Simulation summary

1. ordered W0.5Mo0.5S0.5Se1.5 (space group P2/m, no. 10), two-dimensional (2D) nanosheet, 2 ML: rVV10 EA 4.3 eV
2. PdIn (space group Pm-3m), As substituting for In, 1 in 16: r²SCAN+SOC N(E) within ~0.4 eV of EF 0.320 states/eV per atom